Calculated properties

formula  space group  case  functional  remark  net p spin on the atom (in its PAW sphere) [electrons]
α-quartz SiO2  P3221  As on Si's site next to B on Si's site, charge -1, spin 1/2, about C1 symmetry, nucleus: O with 1 Si at 1.61 Å and 1 As at 1.75 Å, 1.75 Å from the atom with the most spin  HSE  this charge is never the stable one  0.031